Simulation summary

When H2 Se4 Ta1 V1 (P-6m2) (gap: HSE06, wavelength: 589, thickness: 500) is calculated with an independent-particle absorption spectrum (r²SCAN+rVV10, shifted to HSE06's gap), the theoretical energy of the absorption threshold above the fundamental gap is 1.01 eV, the polarization anisotropy of the absorption onset is 0.20 eV, the linear absorption coefficient at a wavelength of 589 nm is 0.00 per μm, the theoretical maximum solar cell efficiency for a film 500 nm thick is 7.4 %, the n(589 nm) is 3.91 and the birefringence at a wavelength of 589 nm is 0.727.

We ran an independent-particle absorption spectrum (r²SCAN+D4, shifted to HSE06's gap) on I5 Nb1 Zr1 (P-1) (gap: HSE06, wavelength: 589, thickness: 500) and found that its theoretical energy of the absorption threshold above the fundamental gap is 0.15 eV, its n(589 nm) is 2.57 and its birefringence at a wavelength of 589 nm is 0.763.

When Ca2 Mg1 P2 (Pnma) (gap: HSE06, wavelength: 589, thickness: 500) is calculated with an independent-particle absorption spectrum (r²SCAN, shifted to HSE06's gap), the theoretical energy of the absorption threshold above the fundamental gap is 0.31 eV, the polarization anisotropy of the absorption onset is 0.32 eV, the linear absorption coefficient at a wavelength of 589 nm is 0.04 per μm, the theoretical maximum solar cell efficiency for a film 500 nm thick is 13.8 %, the n(589 nm) is 3.00 and the birefringence at a wavelength of 589 nm is 0.010.

We ran an independent-particle absorption spectrum (r²SCAN, shifted to HSE06's gap) on Ca2 Co1 H5 (I4mm) (gap: HSE06, wavelength: 589, thickness: 500) and found that its theoretical energy of the absorption threshold above the fundamental gap is 0.23 eV, its polarization anisotropy of the absorption onset is 0.06 eV, its linear absorption coefficient at a wavelength of 589 nm is 21.61 per μm, its theoretical maximum solar cell efficiency for a film 500 nm thick is 26.0 %, its n(589 nm) is 2.62 and its birefringence at a wavelength of 589 nm is 0.471.